{"formula": "reaction Ru(dmbd)(CO)* → Ru(dmbd)* + CO* on Ru(0001)", "case": "dmbd: 2,3-dimethylbutadiene", "xc": "harmonic transition-state theory on rev-vdW-DF2", "remark": "this method missed its lab check on barriers", "log10 of the forward rate constant in s⁻¹ at 200 °C": 9.4, "log10 of the forward rate constant in s⁻¹ at 300 °C": 10.1, "log10 of the forward rate constant in s⁻¹ at 400 °C": 10.6, "log10 of the reverse rate constant in s⁻¹ at 300 °C, per site at unit coverages": 9.1}
{"formula": "AlF* dissociation to Al* and F* on the Ir(111) surface", "xc": "harmonic transition-state theory on optB88-vdW//rev-vdW-DF2", "remark": "the same calculation in rev-vdW-DF2 missed its lab check on barriers", "log10 of the forward rate constant in s⁻¹ at 200 °C": -14.4, "log10 of the forward rate constant in s⁻¹ at 300 °C": -9.7, "log10 of the forward rate constant in s⁻¹ at 400 °C": -6.4, "log10 of the reverse rate constant in s⁻¹ at 300 °C, per site at unit coverages": 11.2, "log10 of the reaction probability per gas-surface collision at 300 °C": 0.0}